Calculated properties

- sodium magnesium fluoride (space group Cmcm): r2SCAN F 2p orbital occupancy per atom 5.8, mean energy of the filled fluorine 2p states measured from the valence band edge -1.23 eV
- HgCd₂F₆ (space group P4₂/mnm): r2SCAN Hg 5d orbital occupancy per atom 9.9, mean energy of the filled mercury 5d states measured from the valence band edge -3.55 eV, Cd 4d orbital occupancy per atom 9.9, mean energy of the filled cadmium 4d states measured from the valence band edge -5.18 eV, F 2p orbital occupancy per atom 5.8, mean energy of the filled fluorine 2p states measured from the valence band edge -2.30 eV
- K₂InSi₄O₁₀(OH) (space group P2₁/m): r2SCAN H 1s orbital occupancy per atom 0.3, mean energy of the filled hydrogen 1s states measured from the valence band edge -4.84 eV, Si 3p orbital occupancy per atom 0.9, mean energy of the filled silicon 3p states measured from the valence band edge -4.58 eV, O 2p orbital occupancy per atom 5.2, mean energy of the filled oxygen 2p states measured from the valence band edge -2.57 eV
- Li₄P₄O₈N₄H₄·4H₂O (space group P1̄): r2SCAN P 3p orbital occupancy per atom 1.2, mean energy of the filled phosphorus 3p states measured from the valence band edge -5.99 eV, O 2p orbital occupancy per atom 5.1, mean energy of the filled oxygen 2p states measured from the valence band edge -3.29 eV, N 2p orbital occupancy per atom 4.5, mean energy of the filled nitrogen 2p states measured from the valence band edge -4.64 eV
- Nb₄GaC₂ (space group R3̄m): r2SCAN C 2p orbital occupancy per atom 3.1, normalized first moment of the occupied C 2p projected density of states about E_F -4.67 eV
- Sr₃Au₂In₃ (space group Cmcm): r2SCAN Au 5d orbital occupancy per atom 9.7, normalized first moment of the occupied Au 5d projected density of states about E_F -4.70 eV, In 5s orbital occupancy per atom 1.5, normalized first moment of the occupied In 5s projected density of states about E_F -5.36 eV, In 5p orbital occupancy per atom 2.7, normalized first moment of the occupied In 5p projected density of states about E_F -1.87 eV
- Ca₃Au₅Zn₆ (space group Pmmn): r2SCAN Au 5d orbital occupancy per atom 9.8, normalized first moment of the occupied Au 5d projected density of states about E_F -4.98 eV, Zn 3d orbital occupancy per atom 10, normalized first moment of the occupied Zn 3d projected density of states about E_F -7.56 eV
- NH₄La(C₂O₄)(SO₄)·H₂O (space group P2₁/c): r2SCAN+rVV10 La 4f orbital occupancy per atom 0.2, mean energy of the filled lanthanum 4f states measured from the valence band edge -2.36 eV, C 2p orbital occupancy per atom 1.8, mean energy of the filled carbon 2p states measured from the valence band edge -6.29 eV, S 3p orbital occupancy per atom 1.2, mean energy of the filled sulfur 3p states measured from the valence band edge -5.69 eV
- SmPtSn (space group P-62m): r2SCAN Sm 5d orbital occupancy per atom 2.2, normalized first moment of the occupied Sm 5d projected density of states about E_F -2.87 eV, Pt 5d orbital occupancy per atom 9.0, normalized first moment of the occupied Pt 5d projected density of states about E_F -3.72 eV, Sn 5s orbital occupancy per atom 1.4, normalized first moment of the occupied Sn 5s projected density of states about E_F -8.02 eV
- TlSn₂SbO₈ (space group Cmmm): r2SCAN Sn 5p orbital occupancy per atom 0.9, mean energy of the filled tin 5p states measured from the valence band edge -3.98 eV, Sb 5s orbital occupancy per atom 0.7, mean energy of the filled antimony 5s states measured from the valence band edge -8.32 eV, Sb 5p orbital occupancy per atom 1.1, mean energy of the filled antimony 5p states measured from the valence band edge -4.82 eV
- NaTl₂AlBr₆ (space group P3̄m1): r2SCAN+rVV10 Tl 6s orbital occupancy per atom 2.0, mean energy of the filled thallium 6s states measured from the valence band edge -3.39 eV, Tl 6p orbital occupancy per atom 0.7, Al 3p orbital occupancy per atom 1.7, Br 4p orbital occupancy per atom 5.4, mean energy of the filled bromine 4p states measured from the valence band edge -1.50 eV
- Y3PdAu2In3 (space group P-62m): r2SCAN In 5s orbital occupancy per atom 1.2, normalized first moment of the occupied In 5s projected density of states about E_F -5.91 eV, In 5p orbital occupancy per atom 2.4, normalized first moment of the occupied In 5p projected density of states about E_F -2.51 eV
- Ca₂YHfAs₄ (space group P2/m): r2SCAN Y 4d orbital occupancy per atom 2.0, Hf 5d orbital occupancy per atom 2.7, As 4s orbital occupancy per atom 1.6, normalized first moment of the occupied As 4s projected density of states about E_F -9.83 eV, As 4p orbital occupancy per atom 4.2, normalized first moment of the occupied As 4p projected density of states about E_F -1.68 eV
- YbPt (space group Pnma): r2SCAN Yb 5d orbital occupancy per atom 1.8, normalized first moment of the occupied Yb 5d projected density of states about E_F -2.96 eV, Yb 4f orbital occupancy per atom 13.5, normalized first moment of the occupied Yb 4f projected density of states about E_F -0.84 eV, Pt 5d orbital occupancy per atom 9.1, normalized first moment of the occupied Pt 5d projected density of states about E_F -3.08 eV
- C15H11ClO4 (space group P21): r2SCAN+rVV10 C 2p orbital occupancy per atom 2.7, mean energy of the filled carbon 2p states measured from the valence band edge -4.97 eV, H 1s orbital occupancy per atom 0.7, mean energy of the filled hydrogen 1s states measured from the valence band edge -5.89 eV, O 2p orbital occupancy per atom 4.5, mean energy of the filled oxygen 2p states measured from the valence band edge -4.15 eV
- PbNiIn₂O₆ (space group R3): r2SCAN+U In 5s orbital occupancy per atom 0.6, mean energy of the filled indium 5s states measured from the valence band edge -4.85 eV, In 5p orbital occupancy per atom 0.7, mean energy of the filled indium 5p states measured from the valence band edge -3.18 eV, O 2p orbital occupancy per atom 4.9, mean energy of the filled oxygen 2p states measured from the valence band edge -2.29 eV